amorphous In-Ga-Zn oxide (In:Ga:Zn = 3:1:2), In atom (bonded to 5 O; 3.96 Å from the defect) at an O vacancy holding one H (charge +1; as H on metal; the missing O was bonded to 2 In, 1 Ga and 1 Zn; nearest metals In at 2.0 Å, In at 2.2 Å, Ga at 2.3 Å, Zn at 2.9 Å and Ga at 3.3 Å) / r²SCAN (remark: such values missed their lab check, which had only other elements; a learned potential made the glass) / ¹¹⁵In nuclear quadrupole coupling constant (C_Q): -236 MHz / EFG asymmetry parameter η: 0.12
O in fcc Rh (at the Σ7 (321)[-111] STGB), interstitial occupancy, solute areal density of 3.7×10¹⁴ cm⁻² / PBEsol + Landauer transport (remark: the same calculation in r2SCAN missed its lab check on pure metals' clean boundaries; the solute changed the boundary's structure; may not be converged) / ΔγGB (specific resistance change from the clean GB): -0.067 fΩ m² / resistance-area product: 0.440 fΩ m² / average reflection probability R: 50.2 % / specific Landauer conductance (per unit area): 1.142 ×10¹⁵ S/m²
TiRuSi (#62), at the r2SCAN equilibrium geometry, lattice constants ordered b < a < c / PBEsol + Boltzmann transport with a constant mean free path (remark: not checked against measurements) / transverse orbital magnetoresistance ratio averaged over three axes for field times mean free path of 100 T nm: 2.2 % / transverse orbital magnetoresistance ratio averaged over three axes for field times mean free path of 1000 T nm: 61 % / longitudinal orbital MR (three-axis average, field × mean free path = 100 T nm): 0.66 % / longitudinal orbital MR (three-axis average, field × mean free path = 1000 T nm): 9.5 %
zinc-blende AlP (F-43m), Zr on Al's site / r²SCAN / Bader charge of the Zr atom in charge state +1: 1.89 e
silicon (Si) (#227), periodically ordered alloy containing 1 B_Si per 8 Si lattice sites, electrically neutral P-43m cell of Si7B, tensile test along [111], fully relaxed apart from the imposed strain / r²SCAN / strain energy at 1% tensile strain: 0.9 meV atom⁻¹ / strain energy at 2.5% tensile strain: 5.4 meV atom⁻¹ / strain energy at 5% tensile strain: 20.8 meV atom⁻¹ / strain energy at 7.5% tensile strain: 46.7 meV atom⁻¹ / strain energy at 10% tensile strain: 83.6 meV atom⁻¹ / strain energy at 12.5% tensile strain: 130.3 meV atom⁻¹
p(2×1)-O/Mo(110) (0.5 ML, threefold hollow), surface Mo atom (bonded to 2 O and 10 Mo, and to O of the adsorbate; 1.1 Å below the adsorbate-free surface's top heavy atom) beside intact adsorbed Hf(OMe)4, coverage = 0.89/nm2 / r2SCAN on r2SCAN+rVV10 geometries / Mo Bader charge (ground state): 0.63 e / Mo Bader charge (core-hole state, incl. hole charge): 0.17 e
germanium (Ge), titanium diffusing interstitially, path: the lowest for long-range travel, charge +1 / HSE06 (remark: the same calculation in r2SCAN missed its lab check) / ΔVm (> 0 if the migration barrier rises under compression): 11.0 Å^3 / lowest slope of migration energy vs. tensile biaxial strain in the (001) plane among hop orientations: -65 meV/% / highest slope of migration energy vs. tensile biaxial strain in the (001) plane among hop orientations: -64 meV/% / min. dE_m/dε over orientations (uniaxial stress ∥ [110], tensile ε > 0): -60 meV/% / maximum strain derivative of the migration barrier over orientations, uniaxial stress along [110] (tensile strain positive): -2 meV/%
single N2 molecule in an interstitial position in low-density (4.75 g/cm³) amorphous InGaZnO4, EC − EF = 0 eV, reference: N2(g) / r²SCAN (remark: a learned potential made the glass; not checked against measurements; without dispersion) / s.d. of the q = 0 defect formation energy (DFE) among sites next to voids: 0.03 eV